- ordered Hf0.8Ti0.2N in I4/mmm: PBEsol density 12.56 g/cc, mean nearest-neighbour (NN) spacing 2.187 Å, length of lattice vector a 3.142 Å, c lattice constant 22.27 Å, mean Ti-site bond distance (CN = 6) 2.211 Å
- AlGaIn2S6 in R3, R3 ordering, 12% unlike pairs: PBEsol density 4.375 g/cc, mean nearest-neighbour (NN) spacing 2.442 Å, length of lattice vector a 6.325 Å, c lattice constant 34.09 Å
- AlLaPb in I4_1md: r2SCAN density 7.348 g/cc, mean nearest-neighbour (NN) spacing 2.933 Å, length of lattice vector a 4.599 Å, c lattice constant 15.95 Å, mean Pb-site bond distance (CN = 3) 2.656 Å
- rubidium tetrafluoroborate in P4/mbm: PBE density 3.724 g/cc, mean nearest-neighbour (NN) spacing 1.822 Å, length of lattice vector a 5.414 Å, c lattice constant 5.241 Å, mean B-site bond distance (CN = 6) 1.735 Å